Computed values

GeRh2SiY in I4mm, #107 was studied in r2SCAN meta-GGA, where its germanium 4p occupation number per atom equals 2.9, its germanium 4p band centre (filled states only, Fermi level at zero) equals -3.92 eV, its silicon 3p occupation number per atom equals 2.8 and its silicon 3p band centre (filled states only, Fermi level at zero) equals -4.14 eV.
PtS3Se2Y6 in C2/m, #12 was studied in r2SCAN meta-GGA, where its yttrium 4d occupation number per atom equals 2.1, its platinum 5d occupation number per atom equals 8.9, its platinum 5d band centre (filled states only, Fermi level at zero) equals -3.73 eV, its selenium 4p occupation number per atom equals 4.6, its selenium 4p band centre (filled states only, Fermi level at zero) equals -4.93 eV and its sulfur 3p occupation number per atom equals 4.7.
Within r2SCAN meta-GGA, Pd6Ag2Ge in P-62m is found to have a palladium 4d occupation number per atom of 9.4, a palladium 4d band centre (filled states only, Fermi level at zero) of -2.46 eV, a silver 4d occupation number per atom of 9.8, a silver 4d band centre (filled states only, Fermi level at zero) of -4.31 eV, a germanium 4s occupation number per atom of 1.4 and a germanium 4s band centre (filled states only, Fermi level at zero) of -9.62 eV.
BaP3Zn3 in Pm-3n, #223 was studied in r2SCAN meta-GGA, where its barium 5p occupation number per atom equals 6.0, its barium 5p band centre (filled states only, Fermi level at zero) equals -14.29 eV, its zinc 3d occupation number per atom equals 9.9, its zinc 3d band centre (filled states only, Fermi level at zero) equals -7.37 eV, its phosphorus 3p occupation number per atom equals 4.6 and its phosphorus 3p band centre (filled states only, Fermi level at zero) equals -2.84 eV.
C14H10FNOS in P-1, #2 was studied in r2SCAN+rVV10, where its nitrogen 2p occupation number per atom equals 3.6, its band center ε_2p − E_VBM of occupied N states equals -3.94 eV, its sulfur 3p occupation number per atom equals 3.9, its band center ε_3p − E_VBM of occupied S states equals -3.74 eV, its fluorine 2p occupation number per atom equals 5.3 and its band center ε_2p − E_VBM of occupied F states equals -6.44 eV.
C8H2ClIN2S2Se2 in Pc was studied in r2SCAN+rVV10, where its chlorine 3p occupation number per atom equals 5.0 and its band center ε_3p − E_VBM of occupied Cl states equals -5.25 eV.
Within r2SCAN meta-GGA, Ba2LaRh in P4/nmm, #129 is found to have a barium 5p occupation number per atom of 6.0, a barium 5p band centre (filled states only, Fermi level at zero) of -14.60 eV, a lanthanum 5d occupation number per atom of 2.1, a lanthanum 5d band centre (filled states only, Fermi level at zero) of -2.00 eV, a lanthanum 4f occupation number per atom of 0.2 and a lanthanum 4f band centre (filled states only, Fermi level at zero) of -1.85 eV.
CrRh2O6 in P42/mnm was studied in r2SCAN meta-GGA, where its chromium 3d occupation number per atom equals 4.0, its chromium 3d band centre (filled states only, Fermi level at zero) equals -3.21 eV, its rhodium 4d occupation number per atom equals 6.9, its rhodium 4d band centre (filled states only, Fermi level at zero) equals -3.42 eV, its oxygen 2p occupation number per atom equals 4.8 and its oxygen 2p band centre (filled states only, Fermi level at zero) equals -4.25 eV.
Within r2SCAN+rVV10, C2H6ClCuN7 in P2_1/c, #14 is found to have a copper 3d occupation number per atom of 9.3, a band center ε_3d − E_VBM of occupied Cu states of -2.35 eV, a carbon 2p occupation number per atom of 2.9, a band center ε_2p − E_VBM of occupied C states of -6.10 eV, a nitrogen 2p occupation number per atom of 3.3 and a band center ε_2p − E_VBM of occupied N states of -5.36 eV.
CoZn4 in I4/m, #87 was studied in r2SCAN meta-GGA, where its cobalt 3d occupation number per atom equals 8.1, its cobalt 3d band centre (filled states only, Fermi level at zero) equals -1.94 eV, its zinc 3d occupation number per atom equals 10 and its zinc 3d band centre (filled states only, Fermi level at zero) equals -7.78 eV.
Within r2SCAN meta-GGA, GePd2SbSr in P4/nmm, #129 is found to have an antimony 5s occupation number per atom of 1.6, an antimony 5s band centre (filled states only, Fermi level at zero) of -9.81 eV, an antimony 5p occupation number per atom of 3.8 and an antimony 5p band centre (filled states only, Fermi level at zero) of -3.21 eV.
Within r2SCAN meta-GGA, La2Ni3Si6 in Cmmm, #65 is found to have a silicon 3p occupation number per atom of 2.8 and a silicon 3p band centre (filled states only, Fermi level at zero) of -3.77 eV.
Mg2Ag3Ge in P63/mmc was studied in r2SCAN meta-GGA, where its silver 4d occupation number per atom equals 9.8, its silver 4d band centre (filled states only, Fermi level at zero) equals -5.48 eV, its germanium 4s occupation number per atom equals 1.7, its germanium 4s band centre (filled states only, Fermi level at zero) equals -8.84 eV, its germanium 4p occupation number per atom equals 3.8 and its germanium 4p band centre (filled states only, Fermi level at zero) equals -3.35 eV.
Within r2SCAN meta-GGA, C2IrU2 in I4/mmm, #139 is found to have a uranium 6d occupation number per atom of 2.6, a uranium 5f occupation number per atom of 2.7, a uranium 5f band centre (filled states only, Fermi level at zero) of -1.14 eV, an iridium 5d occupation number per atom of 7.7, an iridium 5d band centre (filled states only, Fermi level at zero) of -3.16 eV and a carbon 2p occupation number per atom of 2.9.
Fe6ScTi5 in Immm, #71 was studied in r2SCAN meta-GGA, where its scandium 3d occupation number per atom equals 2.1, its scandium 3d band centre (filled states only, Fermi level at zero) equals -2.00 eV, its titanium 3d occupation number per atom equals 2.9, its titanium 3d band centre (filled states only, Fermi level at zero) equals -2.08 eV, its iron 3d occupation number per atom equals 7.0 and its iron 3d band centre (filled states only, Fermi level at zero) equals -1.64 eV.
Ir2LaNiSc2Sn3 in Amm2, #38 was studied in r2SCAN meta-GGA, where its nickel 3d occupation number per atom equals 8.9, its nickel 3d band centre (filled states only, Fermi level at zero) equals -2.12 eV, its iridium 5d occupation number per atom equals 8.2, its iridium 5d band centre (filled states only, Fermi level at zero) equals -2.49 eV, its tin 5s occupation number per atom equals 1.4 and its tin 5s band centre (filled states only, Fermi level at zero) equals -7.88 eV.
Ba3Pd3Zn8 in Immm, #71 was studied in r2SCAN meta-GGA, where its barium 5p occupation number per atom equals 6.0, its barium 5p band centre (filled states only, Fermi level at zero) equals -13.95 eV, its palladium 4d occupation number per atom equals 9.6, its palladium 4d band centre (filled states only, Fermi level at zero) equals -3.05 eV, its zinc 3d occupation number per atom equals 10 and its zinc 3d band centre (filled states only, Fermi level at zero) equals -7.49 eV.
CaBi2TcO6 in P21/c was studied in r2SCAN meta-GGA, where its oxygen 2p occupation number per atom equals 5.0 and its band center ε_2p − E_VBM of occupied O states equals -3.67 eV.
BiHfNbO6 in P4_2nm, #102 was studied in r2SCAN meta-GGA, where its bismuth 6s occupation number per atom equals 1.8, its band center ε_6s − E_VBM of occupied Bi states equals -7.92 eV, its bismuth 6p occupation number per atom equals 1.2, its band center ε_6p − E_VBM of occupied Bi states equals -4.50 eV, its hafnium 5d occupation number per atom equals 1.6 and its band center ε_5d − E_VBM of occupied Hf states equals -4.05 eV.
BiK2Li4Sb in Pmm2, #25 was studied in r2SCAN+rVV10, where its antimony 5s occupation number per atom equals 1.7, its band center ε_5s − E_VBM of occupied Sb states equals -8.31 eV, its antimony 5p occupation number per atom equals 4.8 and its band center ε_5p − E_VBM of occupied Sb states equals -1.39 eV.
MnTiZr in Imma, #74 was studied in r2SCAN meta-GGA, where its zirconium 4d occupation number per atom equals 3.1, its zirconium 4d band centre (filled states only, Fermi level at zero) equals -1.32 eV, its titanium 3d occupation number per atom equals 3.0, its titanium 3d band centre (filled states only, Fermi level at zero) equals -1.22 eV, its manganese 3d occupation number per atom equals 5.6 and its manganese 3d band centre (filled states only, Fermi level at zero) equals -2.49 eV.
Within r2SCAN+rVV10, C10H24AlN3 in P-1, #2 is found to have a carbon 2p occupation number per atom of 3.2 and a band center ε_2p − E_VBM of occupied C states of -4.94 eV.
Within r2SCAN meta-GGA, HoNi2B2C in I4/mmm is found to have a carbon 2p occupation number per atom of 3.3 and a carbon 2p band centre (filled states only, Fermi level at zero) of -5.10 eV.
Within r2SCAN+U, Bi2CuIrO6 in P-1 is found to have a bismuth 6s occupation number per atom of 1.8, a bismuth 6s band centre (filled states only, Fermi level at zero) of -9.41 eV, a bismuth 6p occupation number per atom of 1.3, a bismuth 6p band centre (filled states only, Fermi level at zero) of -4.94 eV, a copper 3d occupation number per atom of 9.4 and a copper 3d band centre (filled states only, Fermi level at zero) of -3.96 eV.
K2Cd(SeO4)2·2H2O in P-1 was studied in r2SCAN meta-GGA, where its potassium 3p occupation number per atom equals 6.0, its band center ε_3p − E_VBM of occupied K states equals -10.62 eV, its cadmium 4d occupation number per atom equals 9.9, its band center ε_4d − E_VBM of occupied Cd states equals -5.70 eV, its hydrogen 1s occupation number per atom equals 0.4 and its band center ε_1s − E_VBM of occupied H states equals -6.85 eV.
Within r2SCAN+rVV10, Rb2(C6HO4Cl2)2(C6H2O4Cl2)·6H2O in P-1, #2 is found to have an oxygen 2p occupation number per atom of 4.7, a band center ε_2p − E_VBM of occupied O states of -4.49 eV, a chlorine 3p occupation number per atom of 5.0 and a band center ε_3p − E_VBM of occupied Cl states of -3.65 eV.
Within r2SCAN meta-GGA, B4DyRe in Pbam, #55 is found to have a dysprosium 5d occupation number per atom of 2.1, a dysprosium 5d band centre (filled states only, Fermi level at zero) of -4.38 eV, a rhenium 5d occupation number per atom of 5.7, a rhenium 5d band centre (filled states only, Fermi level at zero) of -3.72 eV, a boron 2p occupation number per atom of 2.5 and a boron 2p band centre (filled states only, Fermi level at zero) of -5.07 eV.
AuInZr2 in Pmmm, #47 was studied in r2SCAN meta-GGA, where its zirconium 4d occupation number per atom equals 3.1, its zirconium 4d band centre (filled states only, Fermi level at zero) equals -1.94 eV, its gold 5d occupation number per atom equals 9.5, its gold 5d band centre (filled states only, Fermi level at zero) equals -5.01 eV, its indium 5s occupation number per atom equals 1.1 and its indium 5s band centre (filled states only, Fermi level at zero) equals -6.23 eV.
Ag3Y3Zn2 in P-62m, #189 was studied in r2SCAN meta-GGA, where its yttrium 4d occupation number per atom equals 2.3, its yttrium 4d band centre (filled states only, Fermi level at zero) equals -1.90 eV, its silver 4d occupation number per atom equals 9.8, its silver 4d band centre (filled states only, Fermi level at zero) equals -5.13 eV, its zinc 3d occupation number per atom equals 9.9 and its zinc 3d band centre (filled states only, Fermi level at zero) equals -7.46 eV.
Sc3VC3 in Cmcm was studied in r2SCAN meta-GGA, where its scandium 3d occupation number per atom equals 1.7, its vanadium 3d occupation number per atom equals 3.7, its vanadium 3d band centre (filled states only, Fermi level at zero) equals -2.10 eV, its carbon 2p occupation number per atom equals 3.5 and its carbon 2p band centre (filled states only, Fermi level at zero) equals -2.26 eV.
Mo2Nb2Ta in Cmcm, #63 was studied in r2SCAN meta-GGA, where its tantalum 5d occupation number per atom equals 3.9, its tantalum 5d band centre (filled states only, Fermi level at zero) equals -1.96 eV, its niobium 4d occupation number per atom equals 4.2, its niobium 4d band centre (filled states only, Fermi level at zero) equals -1.93 eV, its molybdenum 4d occupation number per atom equals 5.3 and its molybdenum 4d band centre (filled states only, Fermi level at zero) equals -1.93 eV.
Within r2SCAN+U, Ba3NiO9Ta2 in P-3m1, #164 is found to have a barium 5p occupation number per atom of 5.9, a band center ε_5p − E_VBM of occupied Ba states of -10.28 eV, a nickel 3d occupation number per atom of 8.2, a band center ε_3d − E_VBM of occupied Ni states of -2.40 eV, a tantalum 5d occupation number per atom of 2.5 and a band center ε_5d − E_VBM of occupied Ta states of -3.34 eV.